DFT results

1. CdSe [P6₃/mmc]: WC mean density of states in a window of roughly ±0.2 eV centred on E_F 0.056 states/eV per atom
2. Fe₂CuAuO₄ [P6̄m2], under biaxial strain of -2.4% in the (0001) plane: PBEsol+SOC mean density of states in a window of roughly ±0.2 eV centred on E_F 1.042 states/eV per atom, maximum local spin moment 3.268 Bohr magnetons, maximum absolute m_orb over all atomic sites 0.049 Bohr magnetons
3. Mn3Co4Si [P4/mmm]: r2SCAN mean density of states in a window of roughly ±0.2 eV centred on E_F 0.522 states/eV per atom, spin polarisation near the Fermi level 68.14 %, maximum local spin moment 3.396 Bohr magnetons
4. Al₄Ni₂CoTi [P4/mmm]: WC mean density of states in a window of roughly ±0.2 eV centred on E_F 0.539 states/eV per atom
5. RhIr₂Fe [I4̄m2]: PBEsol mean density of states in a window of roughly ±0.2 eV centred on E_F 1.079 states/eV per atom, mean Fermi velocity ⟨v_F⟩ 3.570 10⁵ m/s, spin polarisation near the Fermi level 3.45 %, maximum local spin moment 2.490 Bohr magnetons, μ_orb of the most magnetic element 0.105 Bohr magnetons
6. corundum-type V₂O₃: PBEsol mean density of states in a window of roughly ±0.2 eV centred on E_F 0.304 states/eV per atom, spin polarisation near the Fermi level 23.09 %, maximum local spin moment 1.018 Bohr magnetons; vs observed: ordered moment 1.2 μB (for V)
7. TiHfN [P4/nmm], constrained to the HfCrN lattice: r2SCAN mean density of states in a window of roughly ±0.2 eV centred on E_F 0.688 states/eV per atom, second-order elastic constant C11 480.0 GPa, second-order elastic constant C12 343.1 GPa, second-order elastic constant C13 190.6 GPa, second-order elastic constant C44 158.6 GPa
8. Cd₃SnSSe₃ [I4mm]: r2SCAN mean density of states in a window of roughly ±0.2 eV centred on E_F 0.125 states/eV per atom
9. Ag₄LaLi₃ [R3̄m]: GAM mean density of states in a window of roughly ±0.2 eV centred on E_F 0.543 states/eV per atom
10. SnLa₃N₂ [I4/mmm], 1 GPa: PBEsol mean density of states in a window of roughly ±0.2 eV centred on E_F 0.582 states/eV per atom
11. Pt₂Pd₃Fe₄ [Imm2]: PBEsol mean density of states in a window of roughly ±0.2 eV centred on E_F 1.020 states/eV per atom, spin polarisation near the Fermi level -56.92 %, maximum local spin moment 2.930 Bohr magnetons
12. Ti₆Sc₂N [Fm3̄m], uniaxial strain ε = -1.5% along [001]: PBEsol mean density of states in a window of roughly ±0.2 eV centred on E_F 1.262 states/eV per atom, strain energy 0.796 meV per atom, longitudinal stress in uniaxial tension (+) or compression (−) -0.992 GPa
13. TlMnF6 [R-3]: PBEsol+SOC mean density of states in a window of roughly ±0.2 eV centred on E_F 0.372 states/eV per atom, maximum local spin moment 2.769 Bohr magnetons, maximum absolute m_orb over all atomic sites 0.024 Bohr magnetons
14. MgGaZn₂ [Pmma]: PBEsol mean density of states in a window of roughly ±0.2 eV centred on E_F 0.310 states/eV per atom
15. Al₅AgCu₄ [P4/mmm], constrained to the Cu₄NiAl₅ lattice: AM05 mean density of states in a window of roughly ±0.2 eV centred on E_F 0.317 states/eV per atom
16. Zn₂Cr₄CAs [P3̄m1]: r2SCAN (remark: doubtful) mean density of states in a window of roughly ±0.2 eV centred on E_F 0.453 states/eV per atom, spin polarisation near the Fermi level 12.04 %, maximum local spin moment 3.485 Bohr magnetons
17. Pd5Zn3 [Cmmm], +3% biaxial strain in the (010) plane: HSE06 mean density of states in a window of roughly ±0.2 eV centred on E_F 0.228 states/eV per atom
18. TiAl3-type Pt₃V, uniaxial strain ε = -3% along [001]: LDA mean density of states in a window of roughly ±0.2 eV centred on E_F 0.981 states/eV per atom, mean Fermi velocity ⟨v_F⟩ 2.811 10⁵ m/s, spin polarisation near the Fermi level 16.26 %, maximum local spin moment 0.278 Bohr magnetons; vs observed: unstrained Pt3V (phase not stated): ordered moment 1 μB (for V, 1.7 K, atomically ordered)
19. NiPt3Te4 [Fmmm]: TM mean density of states in a window of roughly ±0.2 eV centred on E_F 0.166 states/eV per atom
20. GaAgTi [P6₃/mmc]: WC mean density of states in a window of roughly ±0.2 eV centred on E_F 0.917 states/eV per atom
21. Li₃Ag₅ [P4/mmm]: r2SCAN mean density of states in a window of roughly ±0.2 eV centred on E_F 0.321 states/eV per atom
22. Sc2AsBi [P4/mmm]: MS2 mean density of states in a window of roughly ±0.2 eV centred on E_F 0.129 states/eV per atom
23. PdPtSi₂ [P4/mmm]: AM05 mean density of states in a window of roughly ±0.2 eV centred on E_F 0.358 states/eV per atom, mean Fermi velocity ⟨v_F⟩ 8.658 10⁵ m/s
24. AlGaInSb₃ [I4mm]: r2SCAN mean density of states in a window of roughly ±0.2 eV centred on E_F 0.449 states/eV per atom